Simulation summary

| Compound | Space group | Theory | Result |
|---|---|---|---|
| AlLaBa₂S₅ | Cmc2₁ | r2SCAN+rVV10 and r2SCAN | elastic constant (C11) 96.8 GPa; elastic constant (C12) 30.5 GPa; elastic constant (C13) 33.7 GPa; elastic constant (C22) 55.6 GPa; elastic constant (C23) 34.4 GPa; elastic constant (C33) 59.1 GPa |
| V₃FeO₈ | Cm | r2SCAN+U and HSE06 | elastic constant (C11) 249 GPa; elastic constant (C12) 101 GPa; elastic constant (C13) 95.6 GPa; elastic constant (C22) 310 GPa; elastic constant (C23) 97.7 GPa; elastic constant (C33) 259 GPa |
| V₄MnSe₈ | F-43m | r2SCAN and HSE06 | elastic constant (C11) 94.0 GPa; elastic constant (C12) 45.3 GPa; elastic constant (C44) 36.9 GPa |
| 3R-MoTe₂ | R3m | r2SCAN+rVV10 and r2SCAN | elastic constant (C11) 128 GPa; elastic constant (C12) 33.4 GPa; elastic constant (C13) 13.9 GPa; elastic constant (C33) 37.6 GPa; elastic constant (C44) 15.1 GPa; elastic constant (C14) 3.5 GPa |
| Pb₃Mg₃TeO₁₄P₂ | P321 | r²SCAN | elastic constant (C11) 112 GPa; elastic constant (C12) 56.6 GPa; elastic constant (C13) 57.1 GPa; elastic constant (C33) 143 GPa; elastic constant (C44) 26.0 GPa; elastic constant (C14) 8.1 GPa |
| NaCaBe₂B₂O₆F | Cc | r²SCAN | elastic constant (C44) 37.1 GPa; elastic constant (C55) 34.5 GPa; elastic constant (C66) 86.2 GPa; elastic constant (C15) -1.6 GPa; elastic constant (C25) 8.5 GPa; elastic constant (C35) -0.1 GPa |
| BeMgSe₂ | Cm | r²SCAN | elastic constant (C46) 8.1 GPa |
| α-AlLi₃F₆ | - | r²SCAN | elastic constant (C44) 45.0 GPa; elastic constant (C55) 30.8 GPa; elastic constant (C66) 36.7 GPa |
| AlCaAsO | P6₃mc | r²SCAN | elastic constant (C11) 149 GPa; elastic constant (C12) 48.5 GPa; elastic constant (C13) 41.0 GPa; elastic constant (C33) 116 GPa; elastic constant (C44) 43.7 GPa |
| CdCaBaSb₂ | Cmc2₁ | r2SCAN+rVV10 and r2SCAN | elastic constant (C11) 88.2 GPa; elastic constant (C12) 35.6 GPa; elastic constant (C13) 19.1 GPa; elastic constant (C22) 70.1 GPa; elastic constant (C23) 16.1 GPa; elastic constant (C33) 63.1 GPa |
| IrSnGaS₂ | Cm | r²SCAN | elastic constant (C44) 58.9 GPa; elastic constant (C55) 84.6 GPa; elastic constant (C66) 49.1 GPa; elastic constant (C15) 18.5 GPa; elastic constant (C25) -29.4 GPa; elastic constant (C35) 21.2 GPa |
| Bi₂MgSrBa | Cmc2₁ | r2SCAN+rVV10 and r2SCAN | elastic constant (C44) 14.5 GPa; elastic constant (C55) 25.5 GPa; elastic constant (C66) 32.5 GPa |
| BaAs | P-62m | r2SCAN+rVV10 and r2SCAN | elastic constant (C11) 59.3 GPa; elastic constant (C12) 30.2 GPa; elastic constant (C13) 26.6 GPa; elastic constant (C33) 57.4 GPa; elastic constant (C44) 23.7 GPa |
| BiMgSr₂Sb | Cmc2₁ | r2SCAN+rVV10 and r2SCAN | elastic constant (C44) 17.2 GPa; elastic constant (C55) 28.7 GPa; elastic constant (C66) 31.6 GPa |
| Ti₃O₃N₂ | Cm | r²SCAN | elastic constant (C46) 0.7 GPa |
| Al₂Mg₂SrN₄ | Cm | r²SCAN | elastic constant (C44) 87.1 GPa; elastic constant (C55) 113 GPa; elastic constant (C66) 91.6 GPa; elastic constant (C15) 1.0 GPa; elastic constant (C25) -1.8 GPa; elastic constant (C35) 0.2 GPa |
| Cr4OF11 | P2 | r2SCAN+U and HSE06 | elastic constant (C44) 31.2 GPa; elastic constant (C55) 33.6 GPa; elastic constant (C66) 102 GPa; elastic constant (C15) -14.1 GPa; elastic constant (C25) -10.8 GPa; elastic constant (C35) -21.7 GPa |